formula & space group & functional & absorption cross section per unit volume of a small sphere in water from 400 to 700 nm [μm²/μm³] & absorption cross section per unit volume of a small sphere in water from 700 to 1350 nm [μm²/μm³] \\
\hline
WCo₇ & Fm-3m, No. 225 & r2SCAN meta-GGA & 8.8 & 2.6 \\